DFT results

Within DFT-r2SCAN, Be11S12Zn2 [I-4m2] is found to have a total magnetic moment per atom of 0.00 μB/atom.

tetragonal LaNbO4 was studied in DFT-r2SCAN, where its heat of formation equals -3.44 eV/atom.